Crystal	Symmetry	Case	Theory	Result
MoSeTe	-	freestanding sheet, +1.5% in-plane uniaxial strain perpendicular to the shortest lattice vector	HSE06@PBE	calculated band gap 1.66 eV
MnHfO₂Br₂	Pmm2	under uniaxial strain of +2.4% in the [010] direction	rev-vdW-DF2	largest spin moment on one atom 4.352 μB; energy relative to the unstrained cell 4.833 meV/atom; uniaxial stress, positive in tension 3.245 GPa